First-principles data

According to r2SCAN+rVV10, the (001) surface of BiInS3 (P21/m) (ending in S over Bi, from the bulk band edges) has an ionisation energy of 6.2 eV.
At the HSE level, the (100) facet of Ba4HfAs4 (P4_2/nmc) (outermost layer Ba (out of BaAs), subsurface As (out of BaAs) and Ba2HfAs2, from the bulk band edges) shows an ionisation energy of 3.1 eV.
At the HSE level, the (103) facet of Sr2Cu3O4Cl2 (I4/mmm) (outermost layer Cu, subsurface O2Cl, from the bulk band edges) shows an ionisation energy of 5.2 eV.
According to HSE, the (101) surface of Li2SnF6 (P42/mnm) (ending in F over Li, from the bulk band edges) has an ionisation energy of 10.8 eV.
According to HSE, the (10-10) facet of Y6MnGe2S14 (P3) (outermost layer S, subsurface S and Y, from the bulk band edges) has an ionisation energy of 6.2 eV.
At the r²SCAN level, the (20-1) facet of ordered ZnSnAs0.5P1.5 (C2) (outermost layer a half layer of As, subsurface Sn, from the bulk band edges) shows an ionisation energy of 4.8 eV.
According to r²SCAN, the (102) facet of Cu2ZnGeSe4 (I-4) (outermost layer Cu2ZnGeSe4, subsurface Cu2ZnGeSe4, from the bulk band edges) has an ionisation energy of 5.3 eV.
According to HSE, the (021) facet of AgZn3GaS5 (P1) (outermost layer AgZn3GaS4, subsurface S, from the bulk band edges) has an ionisation energy of 6.5 eV.
According to HSE, the (100) facet of Rb2HgSnTe4 (I-42m) (outermost layer 2 Te, subsurface Rb2HgSn, from the bulk band edges) has an ionisation energy of 5.7 eV.
According to HSE, the (01-12) facet of BaCa6O(PO4)4 (R-3m) (outermost layer 2 O, subsurface Ca, from the bulk band edges) has an ionisation energy of 5.9 eV.
According to r²SCAN, the (10-10) facet of Sc2AlF9 (P-3m1) (outermost layer a half layer of F, subsurface AlF, from the bulk band edges) has an ionisation energy of 11.6 eV.
According to HSE, the (121) facet of Sr3AsN (Pnma) (outermost layer Sr (out of 4 Sr), subsurface 3 Sr (out of 4 Sr) and Sr, from the bulk band edges) has an ionisation energy of 1.8 eV.